First-principles data

r2SCAN+U gives orthorhombic MnBiO₃ a shear modulus G of 60.8 GPa, an E-modulus of 161 GPa, a Poisson ratio (ν) of 0.32, a density of 8.55 g/cc, an incompressibility K of 148 GPa and a Ranganathan–Ostoja-Starzewski anisotropy index of 0.42. In experiments on MnBiO3 (perovskite), the density is 8.43 g/cm³ (from unit-cell volume).